{"formula": "diamond cubic elemental silicon", "sg": "Fd3̄m, no. 227", "case": "gold–fluorine defect pair (Au_Si–Fᵢ), overall spin moment 1 μB when the defect charge is +1, 2 μB when it is 0", "xc": "DD-r2SCAN", "remark": "it has rearranged away from the named sites; the spin is unsure; such values missed their lab check", "vertical emission energy if radiative (electron capture at charge +1) [eV]": 0.71, "vertical photoionization energy (electron release from charge 0) [eV]": 0.91, "vertical emission energy if radiative (hole capture at charge 0) [eV]": 0.24, "vertical photoionization energy (hole release from charge +1) [eV]": 0.44}
{"formula": "baddeleyite-type hafnium(IV) oxide", "case": "copper interstitial, overall spin moment 1 μB when the defect charge is 0, 0 μB when it is -1", "xc": "HISS", "remark": "one charge is never the lowest (negative U); such values missed their lab check", "vertical emission energy if radiative (electron capture at charge 0) [eV]": 0.08, "vertical photoionization energy (electron release from charge -1) [eV]": 2.18}
{"formula": "wurtzite gallium mononitride", "sg": "P6₃mc, no. 186", "case": "nitrogen antisite on the gallium site, spin state with total moment 0 μB for defect charge 0 and 1 μB for defect charge -1, metastable form of the defect at charge 0", "xc": "HSE06", "remark": "such energies were too low in their lab check", "vertical emission energy if radiative (electron capture at charge 0) [eV]": 0.43, "vertical photoionization energy (electron release from charge -1) [eV]": 1.94, "vertical emission energy if radiative (hole capture at charge -1) [eV]": 1.27, "vertical photoionization energy (hole release from charge 0) [eV]": 2.79}
{"formula": "4H-carborundum", "case": "substitutional molybdenum on the silicon site, quasi-cubic Si site, spin moment 0 μB in charge state +2 and 1 μB in charge state +1", "xc": "r2SCAN", "remark": "such energies were too low in their lab check", "vertical emission energy if radiative (electron capture at charge +2) [eV]": 1.98, "vertical photoionization energy (electron release from charge +1) [eV]": 2.58, "vertical photoionization energy (hole release from charge +2) [eV]": 0.62}
{"formula": "β-trisilicon tetranitride", "case": "hydrogen–oxygen defect pair (Hᵢ–Oᵢ), overall spin moment 0 μB when the defect charge is +1, 1 μB when it is 0", "xc": "DD-r2SCAN", "remark": "one charge is never the lowest (negative U); such values missed their lab check", "vertical emission energy if radiative (electron capture at charge +1) [eV]": 1.12, "vertical photoionization energy (hole release from charge +1) [eV]": 5.83}
{"formula": "α-quartz SiO2", "sg": "P3221", "case": "As on O's site, net spin 1 μB at charge +2 and 0 μB at charge +1, in a metastable form at charge +1", "xc": "HISS", "remark": "it has rearranged away from the named sites; a lower state was found; such values missed their lab check", "vertical emission energy if radiative (electron capture at charge +2) [eV]": 4.00, "vertical photoionization energy (electron release from charge +1) [eV]": 6.08, "vertical emission energy if radiative (hole capture at charge +1) [eV]": 2.90, "vertical photoionization energy (hole release from charge +2) [eV]": 4.97}